Simulation summary

- (101) facet of SiO2 (α-cristobalite) terminated by NH2 at an areal density of 4.9 nm⁻², band of the rock of NH2 bonded to Si (one mode per cell) at the reacting site before the step N-H* + SiMe3(NMe2) → N-SiMe3* + HNMe2, 1.6 nm² surface cell: r²SCAN+rVV10 (remark: not checked against measurements; one of several forms of this termination) IR intensity per cell with the field normal to the surface 0.1 km/mol